formula	space group	system	method	remark	top zone-centre optical mode [1/cm]
Zr2Rh	I4/mcm	-1.5% biaxial strain in the (001) plane	PET-OMat-S (machine-learned potential)	without LO-TO splitting	206